alpha-rhombohedral B, under uniaxial strain of -0.8% in the [112̄0] direction by hybrid DFT (HSE06) -> calculated smallest direct gap 2.370 eV, hole mass (harmonic mean over directions) 0.268 m_e, energy relative to the unstrained cell 0.709 meV/atom, uniaxial stress, positive in tension -3.857 GPa [expt.: B (amorphous): smallest direct gap = 2.08 eV (298 K, onset of direct absorption, tentative assignment, 0.37 um film, optical absorption); unstrained B (β-rhombohedral, R-3m): hole mass = 1.8 m_e]
MgCd₃ZnS₃Se₂ (P1), P1 ordering, 47% unlike pairs by SevenNet-0 (machine-learned potential) -> bulk modulus 50 GPa
B₄NAsSb₂ (Amm2) by MACE-MPA-0 (machine-learned potential) -> lowest optical phonon at the zone centre (negative if imaginary) -350.7 cm⁻¹
CdTe (Pnma) by HSE06+D3(BJ) -> calculated band gap 1.77 eV [expt.: CdTe (phase not stated): band gap = 1.44 eV (298 K, one of two polymorphs)]
W₃S₂Te₄ (P3m1) by DFT-LDA (remark: doubtful: it includes the strain energy of another functional's geometry) -> formation energy -0.33 eV/atom
Ti₂GeAs₃ (P4̄m2) by DFT (PBEsol) -> formation energy -0.66 eV/atom
Hf₂Ga₃ (Cmcm) by DFT (PBEsol) -> formation energy -0.43 eV/atom
fluorite-type PdH₂ by PET-OMAD-S (machine-learned potential) -> shear modulus (Hill average) 26.71 GPa, Young's modulus (Hill average) 76.34 GPa, Poisson's ratio (Hill average) 0.429, longitudinal speed of sound in a polycrystal 5.061 km/s, transverse speed of sound in a polycrystal 1.783 km/s, elastic Debye temperature 313.2 K
C3H5N9 (P-1), +3% biaxial strain in the (001) plane, other dimensions held by HSEsol -> calculated band gap 4.70 eV
KRuBi₂O₆ (R3) by TM (remark: doubtful) -> volume 15.2 Å³/atom
L10 PdHg, shear strain of +1.5% between the [100] and [001] directions by DFT (PBEsol) -> lowest optical phonon at the zone centre (negative if imaginary) 124.7 cm⁻¹
BaSr₂Ti₃O₉ (P3̄m1), under uniaxial strain of +0.8% in the [112̄0] direction by DFT (r2SCAN) -> volume 12.3 Å³/atom